When the gas-phase reaction [Sb(OMe)3]2 → 2 Sb(OMe)3 is calculated with ωB97M(2)//PBE0-D3(BJ) (remark: not checked against measurements), the dissociation enthalpy at 298 K is 60.6 kJ mol⁻¹.

When the gas-phase reaction [Hf(OEt)4]2 → 2 Hf(OEt)4 is calculated with r²SCAN-D4//PBE0-D3(BJ) (remark: not checked against measurements), the dissociation enthalpy at 298 K is 153.3 kJ mol⁻¹.

We ran PBE0-D3(BJ) on the gas-phase reaction [BHMe2]2 → 2 BHMe2 (remark: not checked against measurements) and found that its dissociation enthalpy at 298 K is 115.9 kJ mol⁻¹ and its entropy of reaction at 298 K and 1 bar is 205 J/(mol K).

We ran ωB97M(2)//PBE0-D3(BJ) on the gas-phase reaction [Nb(OH)5]2 → 2 Nb(OH)5 (remark: not checked against measurements) and found that its dissociation enthalpy at 298 K is 145.8 kJ mol⁻¹.

We ran CCSD(T)//PBE0-D3(BJ) on the gas-phase reaction [In(vinyl)Cl2]2 → 2 In(vinyl)Cl2 (remark: not checked against measurements) and found that its dissociation enthalpy at 298 K is 125.9 kJ mol⁻¹.

When the gas-phase reaction [BH2Br]2 → 2 BH2Br is calculated with r²SCAN-D4//PBE0-D3(BJ) (remark: not checked against measurements), the dissociation enthalpy at 298 K is 109.0 kJ mol⁻¹.

We ran PBE0-D3(BJ) on the gas-phase reaction [BEtCl2]2 → 2 BEtCl2 (remark: not checked against measurements; the dimer is a loose pair) and found that its dissociation enthalpy at 298 K is 15.1 kJ mol⁻¹ and its entropy of reaction at 298 K and 1 bar is 166 J/(mol K).

We ran r²SCAN-D4//PBE0-D3(BJ) on the gas-phase reaction [Sr(OH)2]2 → 2 Sr(OH)2 (remark: not checked against measurements) and found that its dissociation enthalpy at 298 K is 246.1 kJ mol⁻¹.